First-principles data

When Bi<sub>2</sub>O<sub>16</sub>Te<sub>2</sub>W<sub>3</sub> [C2/c, No. 15] is calculated with r2SCAN+rVV10, the B<sub>0</sub> is 70 GPa. We ran r2SCAN+rVV10 on Ag<sub>2</sub>H<sub>3</sub>C<sub>6</sub>O<sub>4</sub>SCl [P2<sub>1</sub>/c, No. 14] and found that its B<sub>0</sub> is 24 GPa.